## orthorhombic W11MoO36 (Pmmm, no. 47)
r²SCAN shifted to the HSE06 gap results
static refractive index n(0): 2.47
optical dielectric constant: 6.12
RI at 589 nm: 2.76
double refraction at long wavelengths: 0.093
Δn at 589 nm: 0.212
lowest photon energy with direct absorption coefficient α_dir ≥ 1 μm⁻¹: 2.68 eV

## C14H14N4O3 (P-1)
r²SCAN+rVV10 shifted to the HSE06 gap results
static refractive index n(0): 1.92
optical dielectric constant: 3.70
RI at 589 nm: 2.12
double refraction at long wavelengths: 0.730
Δn at 589 nm: 1.041
lowest photon energy with direct absorption coefficient α_dir ≥ 1 μm⁻¹: 2.27 eV

## tetragonal Mg6ZnVO8 (P4/mmm, no. 123)
r²SCAN+U shifted to the HSE06 gap results
static refractive index n(0): 1.81
optical dielectric constant: 3.29
RI at 589 nm: 1.84
double refraction at long wavelengths: 0.012
Δn at 589 nm: 0.015
lowest photon energy with direct absorption coefficient α_dir ≥ 1 μm⁻¹: 4.65 eV

## triclinic Li7Ti5O12 (P1, no. 1)
r²SCAN+U shifted to the HSE06 gap results
static refractive index n(0): 2.24
optical dielectric constant: 5.02
RI at 589 nm: 2.92
double refraction at long wavelengths: 0.359
Δn at 589 nm: 1.191
lowest photon energy with direct absorption coefficient α_dir ≥ 1 μm⁻¹: 1.85 eV